First-principles data

With r²SCAN+rVV10, we obtain for an antiparallel bilayer of GaSe-type AlSe with its upper layer shifted 7/12 of the cell's long diagonal from AbbA AccA stacking (sites lettered from the bottom, anions in capitals, AbbA BaaB is at 1/3) (remark: not checked against measurements) an energy difference from the AbbA BaaB stacking of 9.17 meV per unit cell and an interlayer distance between facing atomic planes of 3.423 Å.

With DFT-LDA, we obtain for a bilayer of GaSe-type GaInS2 (S-In-Ga-S from the bottom) on GaSe in AbbA AccA stacking (sites lettered from the bottom, anions in capitals, strained to a common lattice) (remark: not checked against measurements) an energy difference from the AbbA BaaB stacking of 57.49 meV per unit cell, an interlayer distance between facing atomic planes of 3.690 Å and a change in electrostatic potential from the bottom vacuum to the top vacuum of 293.7 mV.